Simulation summary

a-HfO₂ with a surface OH coverage of 6.7 per nm², H2O adsorbed on a full inhibitor layer of benzenethiol (bound by PhSH + OH* → C6H5S* + H2O; 4.2 per nm²), 1.19 nm² cell; transition-state theory on HSE06-D3(BJ)//r²SCAN+rVV10 (remark: r2SCAN+rVV10 missed its lab check on layers' densities and losses; one patch of a glass that a learned potential made); Arrhenius activation energy of molecular desorption at 250 °C 0.89 eV; 150 °C rate constant for desorption as the intact molecule, as log10(k/s⁻¹) 5.9; 250 °C rate constant for desorption as the intact molecule, as log10(k/s⁻¹) 8.0; 350 °C rate constant for desorption as the intact molecule, as log10(k/s⁻¹) 9.3; 450 °C rate constant for desorption as the intact molecule, as log10(k/s⁻¹) 10.3
AlN(0001) with 3/4 ML NH₂ and 1/4 ML NH₃ on the top-layer Al atoms, acetylacetone (enol) adsorbed, 1.00 nm² cell; transition-state theory on HSE06-D3(BJ)//r²SCAN+rVV10 (remark: not checked against measurements; the polar slab has an unscreened field); Arrhenius activation energy of molecular desorption at 250 °C 0.47 eV; 150 °C rate constant for desorption as the intact molecule, as log10(k/s⁻¹) 11.2; 250 °C rate constant for desorption as the intact molecule, as log10(k/s⁻¹) 12.3; 350 °C rate constant for desorption as the intact molecule, as log10(k/s⁻¹) 13.0
clean TiC(100) surface, (dimethylamino)trimethylsilane adsorbed, 1.21 nm² cell; transition-state theory on optB88-vdW//r²SCAN+rVV10 (remark: not checked against measurements); Arrhenius activation energy of molecular desorption at 250 °C 1.00 eV; 150 °C rate constant for desorption as the intact molecule, as log10(k/s⁻¹) 7.2; 250 °C rate constant for desorption as the intact molecule, as log10(k/s⁻¹) 9.5; 350 °C rate constant for desorption as the intact molecule, as log10(k/s⁻¹) 11.0; 450 °C rate constant for desorption as the intact molecule, as log10(k/s⁻¹) 12.1
amorphous SiO2 with 4.1 OH per nm², RuO4 adsorbed on a full inhibitor layer of HCOOH (bound by HCOOH + OH* → CHO2* + H2O; 4.1 per nm²), 1.45 nm² cell; transition-state theory on optB88-vdW//r²SCAN+rVV10 (remark: not checked against measurements; one patch of a glass that a learned potential made; the slab has a lower form; with estimated vibrations); Arrhenius activation energy of molecular desorption at 250 °C 0.63 eV; 150 °C rate constant for desorption as the intact molecule, as log10(k/s⁻¹) 7.8; 250 °C rate constant for desorption as the intact molecule, as log10(k/s⁻¹) 9.3; 350 °C rate constant for desorption as the intact molecule, as log10(k/s⁻¹) 10.3
bare Cu(111) surface, (diisopropylamino)silane adsorbed, 0.88 nm² cell; transition-state theory on rev-vdW-DF2//r²SCAN+rVV10 (remark: this method missed its lab check on desorption); Arrhenius activation energy of molecular desorption at 250 °C 0.73 eV; 150 °C rate constant for desorption as the intact molecule, as log10(k/s⁻¹) 10.0; 250 °C rate constant for desorption as the intact molecule, as log10(k/s⁻¹) 11.7; 350 °C rate constant for desorption as the intact molecule, as log10(k/s⁻¹) 12.8
amorphous MoO₃ with an OH density of 4.1 nm⁻², as a model of native Mo oxide, bis(acetylacetonato)dioxomolybdenum adsorbed, 1.46 nm² cell; transition-state theory on rev-vdW-DF2//r²SCAN+rVV10 (remark: not checked against measurements; one patch of a glass that a learned potential made); Arrhenius activation energy of molecular desorption at 250 °C 1.47 eV; 150 °C rate constant for desorption as the intact molecule, as log10(k/s⁻¹) 1.6; 250 °C rate constant for desorption as the intact molecule, as log10(k/s⁻¹) 5.0; 350 °C rate constant for desorption as the intact molecule, as log10(k/s⁻¹) 7.3; 450 °C rate constant for desorption as the intact molecule, as log10(k/s⁻¹) 8.9
a-Si₃N₄ surface bearing 4.3 NH₂ groups and 4.3 NH groups per nm², benzoic acid adsorbed, 1.16 nm² cell; transition-state theory on optB88-vdW//r²SCAN+rVV10 (remark: not checked against measurements; one patch of a glass that a learned potential made; the slab has a lower form); Arrhenius activation energy of molecular desorption at 250 °C 1.22 eV; 150 °C rate constant for desorption as the intact molecule, as log10(k/s⁻¹) 3.7; 250 °C rate constant for desorption as the intact molecule, as log10(k/s⁻¹) 6.5; 350 °C rate constant for desorption as the intact molecule, as log10(k/s⁻¹) 8.4; 450 °C rate constant for desorption as the intact molecule, as log10(k/s⁻¹) 9.7
bare Ru(0001) surface, RuO4 adsorbed on a full inhibitor layer of 3-hexyne (bound by hexyne → C6H9* + ½ H2; 3.2 per nm²), 1.57 nm² cell; transition-state theory on optB88-vdW//r²SCAN+rVV10 (remark: not checked against measurements; the adsorbed precursor is ionized, so this holds only at about one per cell; with estimated vibrations); Arrhenius activation energy of molecular desorption at 250 °C 0.97 eV; 150 °C rate constant for desorption as the intact molecule, as log10(k/s⁻¹) 3.8; 250 °C rate constant for desorption as the intact molecule, as log10(k/s⁻¹) 6.1; 350 °C rate constant for desorption as the intact molecule, as log10(k/s⁻¹) 7.5
hydrogen-passivated Si₀.₅Ge₀.₅(100)-(2×1) surface with a single H on every dimer atom, HfCl4 adsorbed, 1.22 nm² cell; transition-state theory on ωB97M-V//r²SCAN+rVV10 (remark: not checked against measurements; one random arrangement of the alloy); Arrhenius activation energy of molecular desorption at 250 °C 0.52 eV; 150 °C rate constant for desorption as the intact molecule, as log10(k/s⁻¹) 10.0; 250 °C rate constant for desorption as the intact molecule, as log10(k/s⁻¹) 11.2; 350 °C rate constant for desorption as the intact molecule, as log10(k/s⁻¹) 12.0; 450 °C rate constant for desorption as the intact molecule, as log10(k/s⁻¹) 12.6
a-TiO₂ with a surface OH coverage of 4.1 per nm², tetrakis(dimethylamido)hafnium adsorbed on a full inhibitor layer of acetylacetone (enol) (bound by Hacac + OH* → C5H7O2* + H2O; 2.0 per nm²), less one molecule per cell,, 1.46 nm² cell; transition-state theory on HSE06-D3(BJ)//r²SCAN+rVV10 (remark: not checked against measurements; one patch of a glass that a learned potential made; with estimated vibrations); Arrhenius activation energy of molecular desorption at 250 °C 1.80 eV; 150 °C rate constant for desorption as the intact molecule, as log10(k/s⁻¹) 2.5; 250 °C rate constant for desorption as the intact molecule, as log10(k/s⁻¹) 6.6; 350 °C rate constant for desorption as the intact molecule, as log10(k/s⁻¹) 9.4
bare Pt(111) surface, HfCl4 adsorbed on a full inhibitor layer of 3-hexyne (bound by hexyne → C6H9* + ½ H2; 3.0 per nm²), 1.67 nm² cell; transition-state theory on r²SCAN+rVV10 (remark: not checked against measurements; with estimated vibrations); Arrhenius activation energy of molecular desorption at 250 °C 0.40 eV; log10 of the prefactor of molecular desorption in s⁻¹ at 250 °C 16.5; 150 °C rate constant for desorption as the intact molecule, as log10(k/s⁻¹) 11.6; 250 °C rate constant for desorption as the intact molecule, as log10(k/s⁻¹) 12.6
bare W(110), Mo(CO)6 adsorbed on a full inhibitor layer of trichloro(propyl)silane (bound by Si(nPr)Cl3 → SiC3H7* + 3 Cl*; 1.3 per nm²), less one molecule per cell,, 1.48 nm² cell; transition-state theory on rev-vdW-DF2//r²SCAN+rVV10 (remark: not checked against measurements; the adsorbed molecule has taken so much charge that it has all but reacted; with estimated vibrations); Arrhenius activation energy of molecular desorption at 250 °C 4.92 eV; 150 °C rate constant for desorption as the intact molecule, as log10(k/s⁻¹) -39.1; 250 °C rate constant for desorption as the intact molecule, as log10(k/s⁻¹) -27.9; 350 °C rate constant for desorption as the intact molecule, as log10(k/s⁻¹) -20.3
hydroxylated monoclinic ZrO₂ (1̄11) surface with a bridging OH density of 4.5 nm⁻², HfI4 adsorbed, 1.33 nm² cell; transition-state theory on optB88-vdW//r²SCAN+rVV10 (remark: not checked against measurements; includes a rearrangement of the surface); Arrhenius activation energy of molecular desorption at 250 °C 2.85 eV; 150 °C rate constant for desorption as the intact molecule, as log10(k/s⁻¹) -16.2; 250 °C rate constant for desorption as the intact molecule, as log10(k/s⁻¹) -9.6; 350 °C rate constant for desorption as the intact molecule, as log10(k/s⁻¹) -5.3; 450 °C rate constant for desorption as the intact molecule, as log10(k/s⁻¹) -2.1
a-Al₂O₃ with a surface OH coverage of 7.2 per nm², bis(tert-butylimido)bis(dimethylamido)molybdenum adsorbed on a full inhibitor layer of aniline (bound by aniline + OH* → C6H6N* + H2O; 4.5 per nm²), less one molecule per cell,, 1.11 nm² cell; transition-state theory on ωB97M-V//r²SCAN+rVV10 (remark: not checked against measurements; crowded by its periodic images; one patch of a glass that a learned potential made; the slab has a lower form; with estimated vibrations); Arrhenius activation energy of molecular desorption at 250 °C 0.86 eV; 150 °C rate constant for desorption as the intact molecule, as log10(k/s⁻¹) 9.4; 250 °C rate constant for desorption as the intact molecule, as log10(k/s⁻¹) 11.4; 350 °C rate constant for desorption as the intact molecule, as log10(k/s⁻¹) 12.7
clean TiN(100) surface, MoCl5 adsorbed on a full inhibitor layer of aniline (bound by aniline → C6H6N* + ½ H2; 4.5 per nm²), less one molecule per cell,, 1.78 nm² cell; transition-state theory on r²SCAN+rVV10 (remark: not checked against measurements; the adsorbed precursor is ionized, so this holds only at about one per cell; with estimated vibrations); Arrhenius activation energy of molecular desorption at 400 °C 1.50 eV; log10 of the prefactor of molecular desorption in s⁻¹ at 400 °C 16.8; 250 °C rate constant for desorption as the intact molecule, as log10(k/s⁻¹) 2.4; 400 °C rate constant for desorption as the intact molecule, as log10(k/s⁻¹) 5.6; 550 °C rate constant for desorption as the intact molecule, as log10(k/s⁻¹) 7.6
a-Si₂N₂O with mixed termination (1.7 NH₂ + 3.4 OH + 3.4 NH per nm²), aniline adsorbed, 1.18 nm² cell; transition-state theory on r²SCAN+rVV10 (remark: not checked against measurements; one patch of a glass that a learned potential made; the slab has a lower form); Arrhenius activation energy of molecular desorption at 250 °C 0.73 eV; log10 of the prefactor of molecular desorption in s⁻¹ at 250 °C 17.2; 150 °C rate constant for desorption as the intact molecule, as log10(k/s⁻¹) 8.5; 250 °C rate constant for desorption as the intact molecule, as log10(k/s⁻¹) 10.2; 350 °C rate constant for desorption as the intact molecule, as log10(k/s⁻¹) 11.3; 450 °C rate constant for desorption as the intact molecule, as log10(k/s⁻¹) 12.1
bare Mo(110) surface, Mo(CO)6 adsorbed on a full inhibitor layer of pivalic acid (bound by tBuCOOH → C5H9O* + O* + ½ H2; 2.6 per nm²), less one molecule per cell,, 1.54 nm² cell; transition-state theory on r²SCAN+rVV10 (remark: not checked against measurements; with estimated vibrations); Arrhenius activation energy of molecular desorption at 250 °C 0.94 eV; log10 of the prefactor of molecular desorption in s⁻¹ at 250 °C 20.5; 150 °C rate constant for desorption as the intact molecule, as log10(k/s⁻¹) 9.3; 250 °C rate constant for desorption as the intact molecule, as log10(k/s⁻¹) 11.5; 350 °C rate constant for desorption as the intact molecule, as log10(k/s⁻¹) 12.9
bare Co(0001) surface, HfCl4 adsorbed on a full inhibitor layer of acetic acid (bound by AcOH → C2H3O2* + ½ H2; 6.8 per nm²), less one molecule per cell,, 1.47 nm² cell; transition-state theory on r²SCAN+rVV10 (remark: not checked against measurements; the inhibitors move aside, over an unknown barrier; with estimated vibrations); Arrhenius activation energy of molecular desorption at 250 °C 2.22 eV; log10 of the prefactor of molecular desorption in s⁻¹ at 250 °C 17.5; 150 °C rate constant for desorption as the intact molecule, as log10(k/s⁻¹) -9.0; 250 °C rate constant for desorption as the intact molecule, as log10(k/s⁻¹) -3.9; 350 °C rate constant for desorption as the intact molecule, as log10(k/s⁻¹) -0.5
a-Ta₂O₅ with a surface OH coverage of 4.7 per nm², HfCl4 adsorbed on a full inhibitor layer of aniline (bound by aniline + OH* → C6H6N* + H2O; 3.9 per nm²), less one molecule per cell,, 1.27 nm² cell; transition-state theory on HSE06-D3(BJ)//r²SCAN+rVV10 (remark: not checked against measurements; one patch of a glass that a learned potential made; the slab has a lower form; with estimated vibrations); Arrhenius activation energy of molecular desorption at 250 °C 1.25 eV; 150 °C rate constant for desorption as the intact molecule, as log10(k/s⁻¹) 2.8; 250 °C rate constant for desorption as the intact molecule, as log10(k/s⁻¹) 5.7; 350 °C rate constant for desorption as the intact molecule, as log10(k/s⁻¹) 7.6
amorphous WO₃, OH coverage 4.1 nm⁻² (native WOx model), (benzene)(1,3-cyclohexadiene)ruthenium adsorbed, 1.46 nm² cell; transition-state theory on rev-vdW-DF2//r²SCAN+rVV10 (remark: not checked against measurements; one patch of a glass that a learned potential made); Arrhenius activation energy of molecular desorption at 250 °C 0.73 eV; 150 °C rate constant for desorption as the intact molecule, as log10(k/s⁻¹) 9.4; 250 °C rate constant for desorption as the intact molecule, as log10(k/s⁻¹) 11.1; 350 °C rate constant for desorption as the intact molecule, as log10(k/s⁻¹) 12.2; 450 °C rate constant for desorption as the intact molecule, as log10(k/s⁻¹) 12.9
bare Si(100) in the p(2×2) buckled-dimer reconstruction, PCl3 adsorbed, 1.18 nm² cell; transition-state theory on r²SCAN+rVV10; Arrhenius activation energy of molecular desorption at 250 °C 0.98 eV; log10 of the prefactor of molecular desorption in s⁻¹ at 250 °C 16.8; 150 °C rate constant for desorption as the intact molecule, as log10(k/s⁻¹) 5.2; 250 °C rate constant for desorption as the intact molecule, as log10(k/s⁻¹) 7.4; 350 °C rate constant for desorption as the intact molecule, as log10(k/s⁻¹) 8.9; 450 °C rate constant for desorption as the intact molecule, as log10(k/s⁻¹) 10.0